OH-terminated α-cristobalite SiO2(101) with 4.9 OH nm⁻² as single silanols, reaction O-AlEt2* + H2 → O-AlHEt* + C2H6 (co-reactant's ligand exchange; following O-H* + AlEt3 → O-AlEt2* + C2H6; the grafted Al is bonded to one O and one OH of the surface), simulation cell of area 1.63 nm² / r2SCAN+rVV10 / H-C distance at the transition state (a bond that the reaction forms) 1.48 Å / Al-H distance at the transition state (a bond that the reaction forms) 1.77 Å / H-H distance at the transition state (a bond that the reaction breaks) 1.06 Å / Al-C distance at the transition state (a bond that the reaction breaks) 2.10 Å / lower bound on the transition state's imaginary frequency 1231 cm-1